Calculated properties

We ran r²SCAN-D4//ωB97X-D3(BJ) on the gas-phase dissociative ionization e⁻ + Cu(O2CH)2 → Cu(O2CH)⁺ + O2CH + 2 e⁻ (remark: not checked against measurements) and found that its thermochemical onset at 0 K is 12.34 eV.
We ran ωB97X-D3(BJ) on gaseous MoCl3(NCMe) (name: (acetonitrile)trichloromolybdenum) and found that its Hirshfeld spin population on the acetonitrile ligand is 0.11.